First-principles data

As measured, MgTe (wurtzite, P63mc) has a density of 3.86 g/cm³ (calculated (X-ray) density). DFT-HSE06 predicts that NiAs-type MgTe has an a of 4.196 Å, a unit-cell parameter c of 6.830 Å, a ρ of 4.844 g cm⁻³, a nearest-neighbor distance averaged over all atoms of 2.964 Å, a shortest bond length from Mg to its first coordination sphere of 2.964 Å and a distance from Mg to its farthest first-shell neighbor of 2.964 Å.
SG4 gives La2Cu2Au3 (C2/m) (at 1 GPa) an atomic volume of 20 Å³ per atom.